DFT results

At the PBEsol level, a (100)-oriented tetragonal LaRu2GeP surface in I4mm (film 8.3 angstroms in thickness) shows a work function φ of 4.1 eV.